Simulation summary

r2SCAN+rVV10 predicts that a free-standing (110) film of 6 cation layers cut from tetragonal (P42/nmc) HfO2 (indexed on a 3.6 × 3.6 × 5.2 Å cell, bare, held to its symmetry) (remark: not checked against measurements; keeps its phase only while its symmetry is held) has a mean bond length in cation layer 1 (counted from the surface, mean of both faces) of 2.072 Å, a mean bond length in cation layer 2 (counted from the surface, mean of both faces) of 2.138 Å and a mean bond length in cation layer 3 (counted from the surface, mean of both faces) of 2.141 Å.